Computed values

Within DFT (PBEsol), wurtzite GaN with Si on 6.25% of the cation sites and compensating vacancies on 2.08% of the cation sites (stress-free, one quasi-random Ga44Si3N48 cell, single domain) (remark: not checked against measurements) is found to have a C11 of 335 GPa, a C12 of 123 GPa, a C13 of 90 GPa, a C33 of 372 GPa and a C44 of 90 GPa.
Within RPBE//r2SCAN+rVV10, the reaction O-H* + Ti(OiPr)4 → O-Ti(OiPr)3* + iPrOH (first ligand exchange) on hydroxylated monoclinic HfO2(-111) with 2.3×10¹⁴ cm⁻² terminal and 2.3×10¹⁴ cm⁻² bridging OH groups (1.31 nm² cell) (remark: not checked against measurements) is found to have a reactant adsorption energy (negative if bound) of 0.41 eV, an energy of reaction between isolated reactants and isolated products of -0.64 eV and an energy change from separated reactants to products still adsorbed on the surface of 0.94 eV.
SiHMe3 adsorbed on a free monolayer of MoS2 (coverage 0.72 per nm², intact) was studied in HSE06-D3//r2SCAN+rVV10 (remark: not checked against measurements), where its adsorption energy E_ads (negative = exothermic) equals -0.51 eV.
Within optB88-vdW//rev-vdW-DF2, Ni(PF3) adsorption on Ni-terminated δ-Ni2Si(100), axes ordered b < a < c (remark: the same calculation in rev-vdW-DF2 missed its lab check) is found to have a formation energy taking Ni(s), HF(g), PH3(g) and H2(g) as the reference states of -3.15 eV.
the gas-phase reaction HfCl3(OEt) → HfCl3 + OEt was studied in ωB97M(2)//PBE0-D3(BJ) (remark: not checked against measurements), where its enthalpy of bond dissociation at 298 K equals 519.0 kJ/mol.
the aqueous cleavage of the Si-O bond of Si(OSiH3)2(CH3)-OSiH3 (a cluster model of a low-k organosilicate) by H2O2 (keeping its O-O bond) (3 further explicit waters, etchant at 1 mol/L, associative path) was studied in ωB97M-V/SMD//B3LYP-D4 (remark: this method missed its lab check; the change with temperature is unreliable), where its largest free energy barrier at 80 °C measured from the reactants or any preceding minimum equals 123.7 kJ/mol and its log₁₀(k_TST/s⁻¹) per bond (80 °C, [etchant] = 1 M) equals -5.4.
Within r2SCAN + a Boltzmann size-effect model, dipalladium silicide (P-62m) ((0001) top surface, current in that plane and perpendicular to [11-20], single crystal with fully diffuse surfaces) (remark: not checked against measurements; its bulk resistivity comes from a calculation that missed its lab check; the phonons aren't converged) is found to have a ρ_film (5 nm, 295 K) of 53.4 μΩ·cm, a ρ_film (10 nm, 295 K) of 38.9 μΩ·cm and a ρ_film (20 nm, 295 K) of 31.4 μΩ·cm.
Within scalar-relativistic r2SCAN, an isolated pair of neutral Mn and Bi atoms (lowest electronic state found, relative to the separate atoms) (remark: not checked against measurements) is found to have an interatomic potential energy U(r) at r = 0.8 Å of 485.3 eV and an interatomic potential energy U(r) at r = 0.9 Å of 305.1 eV.
The band of the antisymmetric Si-O stretch of O bonded to two Si (mixed with the rock of CH3 bonded to N; one mode per cell) at the reacting site after the step O-H* + SiMe2(NMe2)2 → O-SiMe(NMe2)2* + CH4 on α-cristobalite SiO2(101) surface with 4.9 single silanol groups per nm² (1.6 nm² cell) was studied in r2SCAN+rVV10 (remark: such values missed their lab check in r2SCAN+rVV10; the product may have lower forms), where its harmonic vibrational frequency equals 1125 cm⁻¹.
Within ωB97X-D3(BJ), gaseous ZnBrI⁻ (doublet, anion of: bromoiodozinc) is found to have a vibrational zero-point energy of 0.028 eV.
F/Si(100)-p(2×2) (single adatom, clean surface with buckled dimers) was studied in transition-state theory on PBEsol (remark: the same calculation in r2SCAN+rVV10 missed its lab check on barriers; the prefactor is assumed, and may be tenfold off), where its single-path hopping rate in the most favorable direction at 25 °C equals 2.9e-11 s⁻¹, its single-path hopping rate in the most favorable direction at 100 °C equals 1.8e-06 s⁻¹, its single-path hopping rate in the most favorable direction at 250 °C equals 0.55 s⁻¹ and its single-path hopping rate in the most favorable direction at 400 °C equals 650 s⁻¹.
An O atom (neighbours Ga at 1.84 Å (which has 4 O), In at 2.08 Å (5 O), In at 2.18 Å (5 O)) in InGaZnO4 in a low-density amorphous state at 5.24 g/cm³ (defect-free, quenched sample 6) was studied in r2SCAN ΔSCF (remark: not checked against measurements; a learned potential made the glass), where its O 1s core-level binding energy shift relative to the O average in the defect-free film equals 0.37 eV.
Within r2SCAN-D4//PBE0-D3(BJ), the gas-phase reaction GeCl3(StBu) → GeCl3(SH) + Me2C=CH2 (remark: not checked against measurements) is found to have an enthalpy of activation, ΔH‡, at T = 298 K for one step of 153.6 kJ/mol.
an intermediate in the gas-phase ligand metathesis In(CH3)3 + Al(CH3)2Cl → In(CH3)2Cl + Al(CH3)3 (singlet, with both the old and the new bonds) was studied in PW6B95-D3(BJ)//ωB97X-D3(BJ) (remark: not checked against measurements), where its enthalpy minus the summed enthalpies of the isolated reactants, all at 298 K equals -83.6 kJ/mol.
Within HSE06 hybrid DFT, Ti replacing Sn in rutile tin(IV) oxide (in its lowest form at each charge) (remark: not checked against measurements) is found to have a hydrostatic strain-induced shift in formation energy for charge state q = 0 at ΔV/V = -1.5% of -102 meV, a hydrostatic strain-induced shift in formation energy for charge state q = 0 at ΔV/V = +1.5% of 97 meV, a strain-induced shift in formation energy under -2% in-plane biaxial strain on (001), charge state q = 0 of -128 meV, a strain-induced shift in formation energy under +2% in-plane biaxial strain on (001), charge state q = 0 of 97 meV, a change in defect formation energy at -1% strain under uniaxial stress along [100], charge state 0 of -12 meV and a change in defect formation energy at +1% strain under uniaxial stress along [100], charge state 0 of 12 meV.
Within r2SCAN meta-GGA, S substituting for Ru at the Σ5 (310)[001] symmetric tilt grain boundary in RuAl with the CsCl structure (substituting for Ru 0.6 Å from the boundary plane, one solute atom per 0.84 nm²) (remark: not checked against measurements; the solute relaxes over 1 Å off that site) is found to have a solute segregation energy, referenced to a substitutional site in bulk RuAl (negative values favour segregation) of -0.86 eV.